Simulation summary

Calculations on V_Po× in antifluorite potassium polonide (24-atom cell, Po-rich) with LDA (remark: doubtful: it includes the strain energy of another functional's geometry) yield a defect formation energy of 3.97 eV.
With PET-OMat-S (machine-learned potential), we obtain for monoclinic Y₂Fe₂In intermetallic (space group P2/m, #10) a K_0 of 76 GPa.
With MACE-MPA-0 (machine-learned potential), we obtain for Sc3NO3 (space group P21/m) (remark: without LO-TO splitting) a maximum zone-center phonon frequency (no LO-TO splitting) of 611 cm^-1.
With SG4, we obtain for Bi_Te (site 4 of 5) in rhombohedral ordered Cd₀.₂Hg₀.₆Zn₀.₂Te (space group R3m, #160) (1 in 20) (remark: doubtful: it includes the strain energy of another functional's geometry) a substitution energy of 1.62 eV.
Calculations on the (010) surface of orthorhombic scandium cobalt selenide (Sc₇Co₂Se₂) (space group Imm2, #44) (13.8 Å film) with MACE-MPA-0 (machine-learned potential) yield a surface energy per unit area of 1.57 J/m2.
Calculations on La2SiGe (space group P21/m) with HSE06 yield a calculated energy gap of 0.00 eV.
With HSE06, we obtain for the (10-10) surface of rhombohedral MgLaPd₂ intermetallic (space group R-3m, #166) (7.8 Å film) a calculated energy gap of 0.00 eV.
Calculations on Sb_Nb (site 1 of 2) in a sheet of niobium selenide (Nb₂Se₃) (1 in 14) with r2SCAN+D3(BJ)-ATM (remark: doubtful: the average over energy may be far from the value at the Fermi level itself, and can even change the other way) yield a density of states N(E) averaged over approximately E_F ± 0.4 eV of 0.391 states/eV per atom.
With HSE06, we obtain for the (100) surface of SrPdAgAs2 (space group P4/nmm) (4.4 Å film) (remark: doubtful: it includes the strain energy of another functional's geometry) a surface energy per unit area of 0.73 J/m2.
With HSE06, we obtain for the (0001) surface of rhombohedral TaRu₃ intermetallic (space group R-3m, #166) (8.8 Å film) a density of states N(E) averaged over approximately E_F ± 0.2 eV of 0.701 states/eV per atom.
With r2SCAN, we obtain for Au_Si in tetragonal zinc silicate (space group I-42d, #122) (1 in 4) a net μ_spin per cell of 1 Bohr magnetons and a maximum spin magnetic moment on a single atom of 0.290 Bohr magnetons.
With LAK, we obtain for orthorhombic Ti₂TaMoPt₄Al₈ (space group Fmm2, #42) (remark: doubtful: it includes the strain energy of another functional's geometry) an excess enthalpy over a mechanical mixture of Pmm2 TiMoPt₂Al₄ and Pmm2 TiTaPt₂Al₄ of -0.354 meV/atom.